Simulation summary

PaTi2Si2C (P4/mmm) | r2SCAN | net magnetic moment: 0.0 μB per atom